Measurements on CdS (phase not stated) at ambient pressure find a hole mass of 0.8 m_e (weighted average). Within r2SCAN+SOC, cadmium sulfide (CdS) (R3m) (at a pressure of 3 GPa) is found to have a directionally averaged hole effective mass (harmonic mean) of 0.415 m_e.

CuAu-ordered InAlAs2 (P-4m2) (at 2 GPa) was studied in DFT (r2SCAN), where its directionally averaged hole effective mass (harmonic mean) equals 0.184 m_e.

Within GLLB-SC, wurtzite AlN (P63mc) is found to have a directionally averaged hole effective mass (harmonic mean) of 0.757 m_e.

Within DFT-PBEsol, yttrium lutetium niobium oxide (YLu2NbO7) (Cmcm) is found to have a directionally averaged hole effective mass (harmonic mean) of 2.404 m_e.

C6H2F2N2O (P212121) was studied in TASK (remark: doubtful), where its directionally averaged hole effective mass (harmonic mean) equals 8.426 m_e.

pyrochlore Sc2Si2O7 (Fd-3m) was studied in DFT (r2SCAN), where its directionally averaged hole effective mass (harmonic mean) equals 1.408 m_e.

lead zinc oxide (PbZn2O3) (Immm) was studied in HLE16, where its directionally averaged hole effective mass (harmonic mean) equals 0.906 m_e.

argyrodite Li6PO5Br (+1.5% equibiaxial strain in (001)) was studied in hybrid DFT (HSE06) (remark: doubtful), where its directionally averaged hole effective mass (harmonic mean) equals 4.842 m_e.

krypton (Kr) (Fm-3m) was studied in DFT (LDA), where its directionally averaged hole effective mass (harmonic mean) equals 1.358 m_e, its polycrystalline shear modulus in the Voigt-Reuss-Hill approximation equals 3.22 GPa, its modulus of elasticity (Hill average) equals 8.34 GPa, its C11 equals 9.42 GPa and its C12 equals 5.58 GPa.

Bi2InGaC2O2 (P3m1) was studied in HLE17, where its directionally averaged hole effective mass (harmonic mean) equals 0.413 m_e.

hafnium zirconium molybdenum oxide (HfZrMo4O16) (C2/m) (+3% strain along [100], no Poisson relaxation) was studied in DFT-PBEsol (remark: doubtful), where its directionally averaged hole effective mass (harmonic mean) equals 2.955 m_e.

Within DFT-PBEsol, layered double perovskite Cs4CdBi2Cl12 is found to have a directionally averaged hole effective mass (harmonic mean) of 1.183 m_e.

Within DFT (LDA), magnesium cadmium zinc sulfide (Mg2CdZnS4) (P3m1) (+1.2% equibiaxial strain in (0001)) is found to have a directionally averaged hole effective mass (harmonic mean) of 0.595 m_e.

cesium rubidium selenide (Cs3RbSe2) (P-4m2) was studied in DFT-PBEsol, where its directionally averaged hole effective mass (harmonic mean) equals 1.842 m_e, its polycrystalline shear modulus in the Voigt-Reuss-Hill approximation equals 5.60 GPa, its modulus of elasticity (Hill average) equals 14.84 GPa, its C11 equals 21.25 GPa and its C12 equals 11.84 GPa.

Within TASK, YLuH2O2S2 (Pm) (+2.4% equibiaxial strain in (001)) is found to have a directionally averaged hole effective mass (harmonic mean) of 1.178 m_e and a median optical transition energy of 8.515 eV.

C6H12S2 (P-1) was studied in rVV10 (remark: doubtful), where its directionally averaged hole effective mass (harmonic mean) equals 4.763 m_e.